Computed values

Task: estimate the HSE06 result for Ca$_{2}$CdO$_{3}$(001) in No. 71 (20.0 Å film).
Answer: calculated smallest direct gap 2.622 eV